Zr3Ir3SiB2 [P-62m], interstitial H by DFT-r2SCAN => interstitial hydrogen binding energy -0.14 eV, volume occupied by a single inserted H atom 2.0 Å^3, net spin moment change of the simulation cell after inserting one hydrogen atom 0.00 Bohr magnetons
(111) Ba₄Be₄Ge₁₉ surface [I4̄3m, No. 217] by DFT-r2SCAN (remark: may be polar) => surface energy per unit area 0.96 J/m^2